## low-density a-SiO2 with one extra Al atom, charge state +2, ground-state site in each structural model, averaged over models
r2SCAN results
remark: this method missed its lab check; the glass is a bond-switching model; charge or spin leaves the guest in some cells
distance from Al to its nearest atom: 1.68 Å

## N vacancy near the interface of SiO2 on Si3N4, 4.6 Å from interface 1 in a-Si3N4, coordinated by 3 Si
HSE06 results
remark: one site in one model; the glass itself may hold the carrier; this method missed its lab check
transition level above valence band of amorphous Si3N4 (-1/-2): 3.86 eV
transition level below conduction band of amorphous Si3N4 (-1/-2): 0.58 eV
transition level above valence band of amorphous SiO2 (-1/-2): 6.27 eV
transition level below conduction band of amorphous SiO2 (-1/-2): 1.20 eV

## a-SiBCN containing 8 at.% H (Si28B24N54C8H10 cell), one Ar atom
transition-state theory on PBE0-D3(BJ) on r2SCAN+rVV10 geometries results
remark: not checked against measurements; the glass is a bond-switching model; may hold only below about 10^5 Pa; uncertain by an order of magnitude or more; a real film may be far more permeable
log10 of the permeability in mol/(m s Pa) (dilute gas, 25 °C, median over 5 cells): -39.0

## diamond cubic Si, substitutional Mg impurity (Mg_Si), total magnetization (μB): 2 for q = 0, 1 for q = -1
HISS results
remark: the spin is unsure; the carrier changes its orbital on the way; from an extrapolated curve; such barriers missed their lab check, and real ones can be far lower
classical capture barrier from the configuration-coordinate curves (hole capture at charge -1): 0.62 eV

## clean (-111) surface of monoclinic ZrO2, ordered monolayer of the phosphonic acid C10H6F17O3P (R-PO(OH)2 → RPO3H* + H*, R = 1H,1H,2H,2H-perfluorodecyl, H* on a surface anion), 2.25 molecules per square nanometre, with 1 in the computational cell
BEEF-vdW on rev-vdW-DF2 geometries results
remark: this kind of calculation missed its lab check; such changes were mostly too negative; protons moved, so the layer isn't quite the equation's product
change in work function on coating (the step in the vacuum level, with no band bending): 0.29 eV

## alpha-Al2O3, Ge dopant on an Al site neighboring an O vacancy (Ge_Al–V_O), charge 0, spin 1/2, about C1 symmetry, nucleus: Al with 5 O at 1.85 to 1.97 Å, 2.91 Å from the atom with the most spin
PBEsol on HSE06 geometries results
remark: the sign means little, as η is near 1
quadrupole coupling eQVzz/h of ²⁷Al: 2.39 MHz

## CH3Cl adsorbed on Al/Ni-terminated NiAl(110)
rev-vdW-DF2 results
shortest bond from adsorbate Cl to surface Al: 2.83 Å
C-H bond length within the adsorbate: 1.09 Å
C-Cl bond length within the adsorbate: 1.80 Å

## amorphous In-Zn oxide (In:Zn = 5:1), O atom (bonded to 4 In; 3.03 Å from the defect) (the lower in coupling of 2 such) at an O vacancy holding one H (charge +1; as H on metal; the missing O was bonded to 3 In and 1 Zn; nearest metals In at 2.0 Å, Zn at 2.5 Å, In at 2.6 Å, In at 2.8 Å and In at 3.0 Å)
HSE06 on r2SCAN geometries results
remark: such values missed their lab check; a learned potential made the glass
quadrupole coupling C_Q of ¹⁷O: 1.25 MHz

## Mo(110) (clean surface), H2O adsorbed on a full inhibitor layer of butanal (bound by butanal → C4H7O* + ½ H2; 5.9 per nm²), surface cell area 1.54 nm², p = 10 Pa
transition-state theory on rev-vdW-DF2//r2SCAN+rVV10 results
remark: r2SCAN+rVV10 missed its lab check on layers' densities and losses; the reference surface relaxed to a lower form
log10 of the equilibrium fractional coverage by the intact molecule, ignoring reactions (250 °C): -10.5

## H penetration into Ir(111), the most weakly bound atom of an adsorbed layer of 15.5 H atoms/nm² (9 per cell), with the others left on the surface, from its most stable site up to 2.15 Å deep to that 2.15 to 4.3 Å deep, no tunneling
r2SCAN+rVV10 + harmonic transition-state theory on rescaled rev-vdW-DF2 geometries and vibrations results
remark: not checked against measurements
log10 of the rate constant in s⁻¹ (200 °C): 6.6
log10 of the rate constant in s⁻¹ (300 °C): 7.7
log10 of the rate constant in s⁻¹ (400 °C): 8.5

## gaseous Co(CO)⁺, triplet, cation of: carbonylcobalt
ωB97X-D3(BJ) results
Hirshfeld charge on the Co atom: 0.76 e
Hirshfeld charge on the carbonyl ligand: 0.24 e
Hirshfeld spin population on the Co atom: 2.01
Hirshfeld spin population on the carbonyl ligand: -0.01

## the reaction Al(acac)(CH3)2* → Al(CH3)2* + acac* on Al/Co-terminated CoAl(110), acac: acetylacetonate
harmonic transition-state theory on optB88-vdW//rev-vdW-DF2 results
remark: the same calculation in rev-vdW-DF2 missed its lab check on barriers; the program warned about an electronic state; only an estimate, as no saddle converged
log10 of the forward rate constant in s⁻¹ (200 °C): 3.2
log10 of the forward rate constant in s⁻¹ (300 °C): 5.1
log10 of the forward rate constant in s⁻¹ (400 °C): 6.5
log10 of the backward rate constant in s⁻¹ (300 °C, per site at unit coverages): 8.8
log10 of the reaction probability per collision from the gas (300 °C): -0.5

## WSi2 (I4/mmm), Al dopant on a W site (Al_W), chemical potentials bounded by the elemental phases or spontaneous vacancy formation, competing compounds not considered
r2SCAN results
remark: not checked against measurements; may not be converged with the cell's size
solution energy (W-rich, Al from bulk Al): 3.44 eV
solution energy (Si-rich, Al from bulk Al): 2.51 eV

## gas-phase addition pathway from MoOCl4 + BH3 to MoH(BH2O)Cl4
CCSD(T)//ωB97X-D3(BJ) results
remark: not checked against measurements; one step's saddle wasn't found in DFT; its basis overbinds saddles with such heavy atoms, so the barrier is probably too low
transition-state enthalpy at 298 K (relative to the separated reactants, singlet path, step 1 of 2): 12.2 kJ/mol

## surface reaction Ta(N(CH3)2)5(ads) → Ta(N(CH3)2)4(ads) + N(CH3)2(ads) on TaSi2(10-12) with Si termination
rev-vdW-DF2 results
remark: this method missed its lab check
activation barrier from the adsorbed reactant: 0.46 eV
energy of the transition state relative to the gas-phase reactant: -0.52 eV

## bare NiO(100), top Ni atom (originally bonded to 5 O) carrying 1 acac (the surface has 1 H on its O atoms), 1.38 nm² cell
r2SCAN+rVV10 results
Bader charge of the Ni atom: 1.29 e
total Bader charge of the ligands: -0.76 e
outward displacement of the Ni atom: 0.11 Å
length of the Ni atom's shortest bond to the surface: 2.04 Å
number of the Ni atom's remaining bonds to the surface: 4